First-principles data

Mn3Co3Pt2 (P4mm), +2% biaxial strain in the (001) plane by rVV10 (remark: not the ground state) -> average DOS within approximately ±0.2 eV of the Fermi level 1.128 states/eV per atom, spin polarization around the Fermi energy -35.21 %, largest local spin magnetic moment μ_spin 3.418 μ_B
CGeSi4 (Imm2) by WC -> average DOS within approximately ±0.2 eV of the Fermi level 0.071 states/eV per atom
HfMnP (P4/nmm) by AM05 -> average DOS within approximately ±0.2 eV of the Fermi level 0.471 states/eV per atom, spin polarization around the Fermi energy -32.68 %, largest local spin magnetic moment μ_spin 1.780 μ_B
BaBiPd2Sb (Pmm2), (001)-plane biaxial strain: -1.2% by GGA-PBE -> average DOS within approximately ±0.2 eV of the Fermi level 0.558 states/eV per atom, elastic strain energy 1.725 meV/atom, mean in-plane normal stress in the tension-positive convention -0.972 GPa
Sn2Pb5Si (P3m1) by GGA-PBE -> average DOS within approximately ±0.2 eV of the Fermi level 0.276 states/eV per atom
C4LuP4Y (P4/m) by r²SCAN -> average DOS within approximately ±0.2 eV of the Fermi level 0.401 states/eV per atom
HfO6Ta2 (P-3m1) by optB86b-vdW+U -> average DOS within approximately ±0.2 eV of the Fermi level 0.280 states/eV per atom
S4TaW (P-6m2) by PW91 -> average DOS within approximately ±0.2 eV of the Fermi level 0.384 states/eV per atom
AlCoCu2 (R-3m) by GGA-PBEsol -> average DOS within approximately ±0.2 eV of the Fermi level 0.643 states/eV per atom, ⟨v_F⟩ 3.633 10⁵ m/s, spin polarization around the Fermi energy -47.83 %, largest local spin magnetic moment μ_spin 1.642 μ_B, ħω_p (directional average) 5.811 eV, free-carrier plasma energy in the ab plane 5.970 eV
Fe2CoPd2 (I4mm), on the lattice of Fe2CoNi2 by LDA -> average DOS within approximately ±0.2 eV of the Fermi level 1.275 states/eV per atom, spin polarization around the Fermi energy -25.40 %, largest local spin magnetic moment μ_spin 2.605 μ_B
FeHSe2 (Pnnm), (001)-plane biaxial strain: +0.8% by GGA-PBEsol -> average DOS within approximately ±0.2 eV of the Fermi level 0.471 states/eV per atom, spin polarization around the Fermi energy 4.31 %, largest local spin magnetic moment μ_spin 0.732 μ_B, elastic strain energy 1.143 meV/atom, mean in-plane normal stress in the tension-positive convention 1.644 GPa
BiGeInTe4 (I-4m2), pressurized to 8 GPa by GGA-PBEsol (remark: doubtful) -> average DOS within approximately ±0.2 eV of the Fermi level 0.269 states/eV per atom
Co5Ge2Si3 (P4/mmm), pressurized to 8 GPa by GGA-PBEsol -> average DOS within approximately ±0.2 eV of the Fermi level 0.634 states/eV per atom, spin polarization around the Fermi energy -26.45 %, largest local spin magnetic moment μ_spin 0.507 μ_B
In2O (Pn-3m) by r²SCAN -> average DOS within approximately ±0.2 eV of the Fermi level 0.411 states/eV per atom, C11 86.77 GPa, C12 49.39 GPa, C44 -6.02 GPa
NbSe2SnTe2, two-dimensional (2D) nanosheet, isotropic in-plane strain of +4.8% by GGA-PBEsol -> average DOS within approximately ±0.2 eV of the Fermi level 0.440 states/eV per atom
BaBi2Ru2 (I4/mmm) by revPBE -> average DOS within approximately ±0.2 eV of the Fermi level 0.410 states/eV per atom